Simulation summary

[DFT (PBEsol)] α-cristobalite SiO2(101) with 4.9 single silanols per nm², band of the Si-O stretch of OH bonded to Si (mixed with the motion of the slab's own bonds; the lower in wavenumber of 2 such; 2 modes per cell) at the reacting site after the step O-H* + SiMe2(NMe2)2 → O-SiMe2(NMe2)* + HNMe2, 1.6 nm² cell (remark: the product may have lower forms): mean length of the bonds involved in the stretch = 1.638 Å
[r2SCAN meta-GGA] amorphous phase of In-Ga-Zn-O with 2:3:1 cation stoichiometry, In atom (bonded to 5 O; 2.94 Å from the defect) at an O vacancy with one H 6.0 Å away (charge -1; as H on metal; the missing O was bonded to 1 In and 2 Ga; the metals nearest to the vacant site are In at 2.0 Å, Zn at 2.3 Å, Ga at 2.5 Å, Ga at 3.0 Å and In at 3.1 Å) (remark: such values missed their lab check, which had only other elements; a learned potential made the glass; it may ionize in a larger cell; metals trap two of the electrons, and in HSE06 such forms are almost never as stable as charge +1): ¹¹⁵In nuclear quadrupole coupling constant (C_Q) = 292 MHz, EFG tensor asymmetry = 0.75
[r2SCAN ΔSCF on r2SCAN+rVV10 geometries] partially F-terminated AlN(0001) (three F to every four top Al atoms), surface Al atom (bonded to F and 3 N; 1.7 Å below the adsorbate-free surface's top heavy atom) beside reacted SiH2Cl2 (split into ClH2Si (on Al and F) and Cl (on Al)), coverage 1.00 × 10¹⁴ cm⁻² (remark: its lab check passed, but had no case like this; the slab has an unscreened polarization field; the slab's own field lowers the top's lines by roughly 0.55 eV against the substrate's; other products may be lower): Al 2p3/2 binding energy shift relative to the substrate peak = -0.31 eV, initial-state contribution to the Al 2p3/2 core-level shift relative to the substrate peak = -0.73 eV
[ωB97M-V/SMD//B3LYP-D4] Sc–N bond cleavage in ScF2(H2O)-NHSc(OH)2(H2O) (a cluster model of ScN) by HF in aqueous solution, 3 added explicit waters, c(etchant) = 1 mol/L, via initial addition of the new group to the metal (remark: this method missed its lab check; includes the metal's uptake of water; the metal may hold too few waters; forms with a further bridge, which can be much lower, were left out): ΔG_RC relative to isolated reactants (T = 25 °C) = -100.4 kJ mol⁻¹, Gibbs free energy of the first transition state (Sc-F bond formation) relative to the separated reactants at 25 °C = -81.2 kJ mol⁻¹, relative free energy of the pre-cleavage intermediate carrying a new non-aqua ligand on the metal (25 °C, sum of isolated reactants set to zero) = -138.0 kJ mol⁻¹, ΔG(separated reactants → TS2) for Sc–N bond cleavage with transfer of hydrogen at 25 °C = -83.6 kJ mol⁻¹, product-complex free energy at 25 °C, referenced to the free reactants = -189.6 kJ mol⁻¹
[one-shot HSE06 on r2SCAN+rVV10 orbitals and geometries] unsupported 5-cation-layer (111) slab cleaved from ferroelectric o-ZrO2 (Pca21), polar axis ∥ c, double-sided H2O adsorption at 4 per 46 Å² per face (remark: not checked against measurements; some molecules are loosely bound and turn easily; sensitive to the arrangement of H; the k-mesh can miss a band edge): ionisation potential at the negatively polarised face = 6.53 eV, χ (P⁻ surface) = 2.06 eV
[rev-vdW-DF2//r2SCAN+rVV10] bulk ScF3 [Pm-3m], etch reaction ScF3(s) + 2 iPrOH(g) → ScF(OiPr)2(g) + 2 HF(g) (remark: only r2SCAN+rVV10 has a lab check's verdict): net reaction energy per atom removed = 4.23 eV
[HSE06 hybrid DFT] extra O atom at an interstitial site near the amorphous Al2O3/amorphous SiO2 interface, interface 1, 2.6 Å inside the a-Al2O3, the +1 charge state binding to 1 Al and 1 Si, the -2 state to 1 Al and 1 Si (remark: one site in one model; shallow levels aren't counted; includes a wider rearrangement of the stack; the defect moves or rebonds away from this site; its depth differs with its charge): equilibrium charge state for E_F = E_VBM of a-Al2O3 = 1 e, stable defect charge for the Fermi level at the bottom of the conduction band of amorphous Al2O3 = -2 e
[ωB97M-V//r2SCAN+rVV10] (10-10)-oriented LaCl3 surface, reaction La(N2H4)* + N2H4(g) → La(N2H4)2* at a top La atom (originally bonded to 8 Cl), 1.96 nm^2 surface supercell (remark: not checked against measurements; a state may be metastable): ligand uptake energy (negative = exothermic) = -0.81 eV
[HISS] rutile TiO2, oxygen vacancy, total magnetic moment 0 μB for q = +2 and 1 μB for q = +1 (remark: depends on the cell's size; such values missed their lab check): vertical defect-to-conduction-band transition energy, initial charge +1 = 1.92 eV
[r2SCAN+rVV10] amorphous SiO_x network with stoichiometry x = 1.75 (represented by Si40O70), reaction Si-O + H2 → Si-H + H-O of one molecule with one Si-O bond, single bond of length 1.65 Å chosen for a low saddle-point energy, nearest neighbours 3 O and 1 Si for the attacked Si and 2 Si for the leaving O, angle at the latter 135° (remark: this method missed its lab check on reaction energies; the glass is a bond-switching model): Gibbs energy of reaction Δ_rG (25 °C, all partial pressures 1 bar) = 1.16 eV, Gibbs energy of reaction Δ_rG (400 °C, all partial pressures 1 bar) = 1.63 eV, Gibbs energy of reaction Δ_rG (900 °C, all partial pressures 1 bar) = 2.27 eV
[RPBE] Mg impurity at the hcp Ru (11-24)[1-100] symmetric tilt GB, solute coverage of 1.55 nm⁻² (remark: the same calculation in r2SCAN missed its lab check): segregation energy at the most favorable segregation site, referenced to the lowest-energy bulk Ru site (negative means segregation is favorable) = -1.01 eV
[DD-r2SCAN] A-type La2O3, carbon substituting for oxygen, spin state with total moment 0 μB for defect charge +6 and 1 μB for defect charge +5, metastable form of the defect at charge +6 (remark: one charge is never the lowest (negative U); an unsure charge correction; such values missed their lab check): vertical emission energy for radiative capture of an electron by the defect in charge state +6 = 1.16 eV, vertical defect-to-conduction-band transition energy, initial charge +5 = 5.14 eV
[r2SCAN+rVV10//rev-vdW-DF2] reaction Ti(CH3CH(CH3)O)2* → TiO(CH3CH(CH3)O)* + CH3CHCH3* on N/Ti-terminated TiN(100) (remark: the same calculation in rev-vdW-DF2 missed its lab check; the barrier may be too low, as DFT didn't follow the whole path): forward barrier E_a,fwd, referenced to the adsorbed reactant = 1.38 eV
[DFT (PBEsol)] Si migration along the Σ5 (310)[001] symmetric tilt grain boundary in fcc Ir (remark: the same calculation in r2SCAN missed its lab check): total activation energy for diffusion along [001] = 1.99 eV, total activation energy for diffusion along [1-30] = 2.29 eV, activation energy in the easiest direction minus the bulk value = -1.62 eV, activation enthalpy of s·δ·D_gb relative to volume diffusion, lowest-energy direction = -2.51 eV
[r2SCAN on r2SCAN+rVV10 geometries] bare GaAs(110), surface As atom (bonded to H and 3 Ga; 0.4 Å below the adsorbate-free surface's top heavy atom) beside the adsorbed product of the step H2S → SH* + H* (H2S dissociates at a bond to H), coverage 0.74 per nm² (remark: the product may have lower forms): ground-state Bader charge of As = -0.28 e, Bader charge on core-ionised As, counting the hole's positive charge = -0.37 e
[r2SCAN meta-GGA] amorphous phase of In-Ga-Zn-O with 1:3:2 cation stoichiometry, Ga atom (bonded to 4 O; 3.05 Å from the defect) at an O vacancy with one H 3.6 Å away (charge -1; as H on metal; the missing O was bonded to 1 Ga and 3 Zn; the metals nearest to the vacant site are Zn at 1.2 Å, Ga at 1.6 Å, Zn at 2.4 Å, Ga at 3.0 Å and Ga at 3.5 Å) (remark: not checked against measurements; a learned potential made the glass; metals trap two of the electrons, and in HSE06 such forms are almost never as stable as charge +1; without the cell's charged background, about 0.2 eV higher per unit of positive charge; with the core hole its sign may differ): initial-state Ga 1s core-level binding energy shift relative to the Ga average in the defect-free film = 0.17 eV, initial-state contribution to the Ga 1s binding energy shift, referenced to the same atom with no defect present = 0.20 eV
[PBEsol + Boltzmann transport] cubic Au2ScAl [Fm-3m] (remark: the same calculation in r2SCAN missed its lab check; the phonons aren't converged; the lattice has imaginary phonons at 295 K in one or more functionals): ρ_ph(295 K) = 39.1 uOhm cm, ρ_ph(373 K) = 48.7 uOhm cm
[LAK on r2SCAN geometries] amorphous In-Ga-Zn oxide (In:Ga:Zn = 1:1:2), Zn atom (bonded to 5 O at 1.93 to 2.16 Å), defect-free, quenched sample 8 (remark: such values missed their lab check; a learned potential made the glass): C_Q(⁶⁷Zn) = 27.8 MHz
[HSE06 hybrid DFT] single H trapped at an O vacancy in amorphous In–Y–O with an In:Y cation ratio of 5:1 (remark: a learned potential made the glass; not checked against measurements): std. dev. of ΔE_r per H over sites, vacancy filled from H2 gas, charge 0 when empty and +1 when filled, Fermi level at the conduction band minimum = 0.39 eV, std. dev. of ΔE_r per H over sites, vacancy filled from H2 gas, charge +2 when empty and +1 when filled, Fermi level at the conduction band minimum = 0.25 eV
[rev-vdW-DF2] adsorbed RuF5 on the aluminum-terminated (100) surface of RuAl already bearing 5.6 CH3 per square nanometer, cell cross-section 1.07 nm^2 (remark: the layer rearranges into a higher form than its reference, and a lower one may exist): net atoms-in-molecules (AIM) charge of the adsorbate = -2.82 e, work-function difference between the surface with and without the adsorbate = 1.30 eV, upper end of the adsorbate's harmonic vibrational spectrum = 584 1/cm
[one-shot HSE06 on r2SCAN+rVV10 orbitals and geometries] a free-standing (101) film of 6 cation layers cut from anatase (I41/amd) TiO2, 2×1 cell, bare, doped with 2 In for Ti and 1 O vacancy per 39 Å² cell, dopants in the outermost cation layer (remark: not checked against measurements; the k-mesh can miss a band edge): IP (surface near the dopants) = 7.79 eV, ionisation potential of the surface furthest from the dopants = 8.38 eV
[HSE06 hybrid DFT] wurtzite GaN [P63mc], P on N's site next to interstitial Be, charge +1, spin 1/2, about Cs symmetry, nucleus: Ga with 4 N at 1.93 to 1.97 Å, 3.88 Å from the atom with the most spin (remark: this charge is never the stable one; the isotropic part lacks core polarization): isotropic hf interaction constant a of ⁶⁹Ga = 39.6 MHz, dipolar hyperfine coupling T(⁶⁹Ga) (A∥ = A_iso + 2T) = 1.63 MHz
[HISS] hydrogen interstitial defect in a-In-Si-O, In/Si = 5/1, E_F at CBM, ½H2 as reference state, 155-atom structure no. 1 (remark: a learned potential made the glass; the activation energy is too high, to judge by measurements on In-Ga-Zn oxides): formation plus migration energy for long-range diffusion, from the lowest-energy site, charge state +1 = 0.33 eV
[harmonic transition-state theory on optB88-vdW//rev-vdW-DF2] reaction MoCp2Cl2* → MoCpCl2* + (Cp)* on Mo(110) precovered with 6.8 Cl per nm², cell cross-section 1.75 nm^2 (remark: the same calculation in rev-vdW-DF2 missed its lab check on clean surfaces' barriers; the path may rise further; any barrier to entering the layer is left out; only an estimate, as no saddle converged; may be too fast, as any rise to the separated fragments isn't counted): log10 of the reactive sticking coefficient at 300 °C, neglecting site blocking by the layer = -3.5
[DFT-LDA] polar orthorhombic (Pca21) HfO2 with La on 12.5% of the cation sites and compensating vacancies on 3.12% of the O sites, with the dopants filling adjacent cation planes in turn, normal to the polar phase's c axis, stress-free, Hf28La4O62 cell, single domain, axis 1 the long one and 3 along the polarization as counted from fluorite (remark: not checked against measurements; the polar phase is strongly distorted): stiffness tensor element c11 = 380 GPa, stiffness tensor element c22 = 400 GPa, stiffness tensor element c33 = 360 GPa, stiffness tensor element c23 = 138 GPa, stiffness tensor element c13 = 129 GPa, stiffness tensor element c12 = 155 GPa
[HSE06 on r2SCAN geometries] an extra Be atom in organosilicate glass (SiCOH) with two methyl groups to three Si, charge 0, mean over cells (remark: not checked against measurements; the glass is a bond-switching model; charge or spin leaves the guest in some cells; a lower path may be missing): E_m for migration 10 Å away from the lowest-energy site = 3.42 eV
[binary-encounter-Bethe (BEB) theory on G0W0 levels//ωB97X-D3(BJ)] gaseous SnHMe2, name: hydridodimethyltin (remark: not checked against measurements): total electron-impact ionization cross section at 8 eV = 0.0434 Å², total electron-impact ionization cross section at 10 eV = 0.427 Å², total electron-impact ionization cross section at 12 eV = 1.18 Å², total electron-impact ionization cross section at 15 eV = 2.59 Å², total electron-impact ionization cross section at 20 eV = 5.52 Å², total electron-impact ionization cross section at 30 eV = 9.14 Å²
[r2SCAN ΔSCF on r2SCAN+rVV10 geometries] bare monoclinic HfO2(001), C atom (in C4H10Al; bonded to 2 H, C and Al, and to Hf of the surface) of reacted AlEt3 (split into C4H10Al (on Hf and O) and C2H5 (on Hf)), coverage 0.95 per nm² (remark: its lab check passed, but had no case like this; the surface is metastable, as it has a lower form; other products may be lower): C 1s BE (vs. E_vac of the adsorbate-free surface, one-point calibration to experiment) = 288.85 eV
[optB88-vdW//rev-vdW-DF2] the reaction Cu(hfac)2(g) + 3 AlH3(N(CH3)3)(g) → CuAl(s) + 2 AlH2(hfac)(g) + 3 N(CH3)3(g) + 5/2 H2(g), hfac: hexafluoroacetylacetonate (remark: this method missed its lab check, putting depositions too far uphill): reaction energy without zero-point or thermal corrections = -3.09 eV, ΔG_rxn (200 °C, each gas at 1 bar) = -5.49 eV, ΔG_rxn (300 °C, each gas at 1 bar) = -5.95 eV, ΔG_rxn (400 °C, each gas at 1 bar) = -6.41 eV
[r2SCAN meta-GGA] amorphous In-Ga-Zn oxide (In:Ga:Zn = 3:1:1), In atom (bonded to 5 O; 3.47 Å from the defect) at interstitial H (charge -1; as H on metal; nearest metals Ga at 1.8 Å, In at 1.9 Å, Zn at 3.0 Å, In at 3.4 Å and In at 3.4 Å) (remark: not checked against measurements; a learned potential made the glass; usually not the lowest form at this charge; without the cell's charged background, about 0.2 eV higher per unit of positive charge; with the core hole its sign may differ): initial-state In 1s core-level binding energy shift relative to the In average in the defect-free film = 0.14 eV, initial-state contribution to the In 1s binding energy shift, referenced to the same atom with no defect present = 0.10 eV
[HSE06 hybrid DFT] a Ga vacancy near the interface of amorphous Al2O3 on amorphous InGaZnO4, 2.2 Å into the amorphous InGaZnO4 from interface 1 (remark: one site in one model; shallow levels aren't counted; includes a wider rearrangement of the stack): equilibrium charge state for E_F = E_VBM of a-InGaZnO4 = 3 e, stable defect charge for the Fermi level at the bottom of the conduction band of amorphous InGaZnO4 = -3 e
[B2GP-PLYP-D3(BJ)//ωB97X-D3(BJ)] gas-phase dissociation PtCl2(tmeda) → PtCl(tmeda) + Cl, tmeda: tetramethylethylenediamine (remark: not checked against measurements): energy required to break the bond at T = 0 K = 4.06 eV